DFT results

| Compound | Symmetry | System | Method | Remark | Result |
|---|---|---|---|---|---|
| Bi3SbSe3Te3 | Pm, no. 6 | ultrathin sheet, 2 layers | PBE+D3(BJ) | doubtful | ionization potential (IP) 5.49 eV |
| Y2GeSiO7 | Cm | neutral Ge-on-Si antisite, 55-atom cell, from the pure elements | SevenNet-0 (machine-learned potential) | - | E_form 3.40 eV |
| WVO4 | Cmmm, no. 65 | - | PET-OMat-S (machine-learned potential) | doubtful: it relaxed to a cell whose proportions differ from the given one's by over 8% | incompressibility 211 GPa |
| La6YLuO12 | R-3, no. 148 | - | GGA-PBE | doubtful | directional harmonic mean hole mass ⟨1/m_h*⟩⁻¹ 2.342 m_0 |
| Mg2ZnCl6 | C2/m, no. 12 | ultrathin sheet, 1 layer | MACE-MPA-0+D3(BJ) (machine-learned potential) | - | energy of cleavage 0.23 J m⁻² |
| In2SeS | P3m1, no. 156 | ultrathin sheet, 3 layers | PBE+D3(BJ) | doubtful | ionization potential (IP) 5.96 eV |
| ZrTiSi2Ge2 | P2, no. 3 | - | r2SCAN meta-GGA | - | formation enthalpy -0.46 eV/atom |
| Hf4PdCd | C2/m | - | GGA-PBE | - | formation enthalpy -0.28 eV/atom |
| LaBiOSe2 | P4/nmm, no. 129 | (101) surface plane, 7.9 Å film | HSE06@PBE | - | EA 3.98 eV |
| KNaSe | F-43m, no. 216 | As at the Se position, 1 in 8 | PET-OMat-S (machine-learned potential) | - | energy of substitution 2.84 eV |
| Au5CuSn6 | C2/m, no. 12 | Cd at the Au position (site 1 of 3), 1 in 15 | GGA-PBEsol | - | DOS within ~0.4 eV of E_F 0.394 states/eV per atom |
| PtNi3 | C2/c, no. 15 | - | MEAM (force field) | - | volume per atom 12.1 Å^3/atom |